Computed values

| formula | system | theory | remark | ΔE_ads for the molecularly adsorbed state (negative = stable) [eV] |
|---|---|---|---|---|
| amorphous SiO2 with 4.1 OH/nm² | (diisopropylamino)silane adsorbed, A = 1.45 nm² per cell | HSE06-D3(BJ)//r2SCAN+rVV10 | not checked against measurements; one patch of a glass that a learned potential made; the reference surface relaxed to a lower form; the slab has a lower form | -1.13 |